Computed values

hydroxylated α-Al2O3(0001), with 15.3 bridging OH per nm², reaction O-H* + O-InMe2* → (O)2InMe* + CH4 (later ligand exchange; following O-H* + InMe3 → O-InMe2* + CH4; the grafted In is bonded to one O and one OH of the surface), 1.37 nm² cell
functional: transition-state theory on r²SCAN+rVV10
remark: this method missed its lab check on barriers
log10 of the rate constant of crossing the barrier in s⁻¹ (100 °C): 2.3
log10 of the rate constant of crossing the barrier in s⁻¹ (200 °C): 4.6
log10 of the rate constant of crossing the barrier in s⁻¹ (300 °C): 6.0
log10 of the rate constant of crossing the barrier in s⁻¹ (400 °C): 7.0

C (Fd-3m), Y on C's site, charge -1
functional: r²SCAN + T-matrix
remark: not checked against measurements
resonant phonon-scattering frequency: 3.8 THz

zinc-blende Si$_{0.5}$Ge$_{0.5}$, Si$_\text{i}$, an ordered alloy, charge -1, spin 1/2, about C1 symmetry, nucleus: Si with 1 Si at 2.35 Å and 3 Ge at 2.41 Å, 4.34 Å from the atom with the most spin
functional: PBEsol on HSE06 geometries
remark: the state is in doubt; probably depends on the cell's size
net spin on the atom (in its Voronoi cell): 0.030 electrons

HBr* dissociation to Br* and H* on the Mo(110) surface
functional: optB88-vdW//rev-vdW-DF2
remark: not checked against measurements
reaction energy (each species adsorbed separately): -2.56 eV

m-ZrO$_{2}$ (100) slab in vacuum (P21/c, 6 cation layers), with 2 × (O replaced by 2 F) on each face per 28 Å² cell
functional: HSE06 on r²SCAN+rVV10 geometries
remark: not checked against measurements; the k-mesh can miss a band edge
ionisation energy (mean of both faces): 8.18 eV
electron affinity (mean of both faces): 3.01 eV
theoretical band gap (counting any surface states): 5.18 eV

Sn-substituted Pca2₁ Hf$_{0.5}$Zr$_{0.5}$O$_{2}$, 6.25% of cation sites, (001) film at -2% biaxial strain, one quasi-random Hf15Zr15Sn2O64 cell
functional: r²SCAN+rVV10
volume per cation site: 32.60 Å³
mean polar displacement of the anions from their fluorite sites: 0.299 Å
mean in-plane stress (positive if tensile): -10.0 GPa

surface reaction MoO(OH)(ad) → MoO(ad) + OH(ad) on Si-terminated MoSi$_{2}$(10$\bar{1}$1) (hexagonal phase)
functional: harmonic transition-state theory on rev-vdW-DF2
remark: this method missed its lab check on barriers; the barrier may be far too high, as the path may not begin at the reactant's lowest pose
log10 of the forward rate constant in s⁻¹ (200 °C): 2.0
log10 of the forward rate constant in s⁻¹ (300 °C): 4.0
log10 of the forward rate constant in s⁻¹ (400 °C): 5.4
log10 of the backward rate constant in s⁻¹ (300 °C, per site at unit coverages): 6.1

non-crystalline SiO$_{2}$ carrying 4.1 OH per nm² of surface, S atom (in CH3O3S; bonded to 3 O and C) of the adsorbed product of the step OH* + MeSO3H → O3SMe* + H2O, coverage 0.69 per nm²
functional: PBEsol ΔSCF on r²SCAN+rVV10 geometries
remark: its lab check passed, but had no case like this; one small patch, and a learned potential made the glass; the surface is metastable, as it has a lower form; the product may have lower forms
core-level S 2p3/2 binding energy (from the vacuum level of the adsorbate-free surface, calibrated to one measured line): 174.51 eV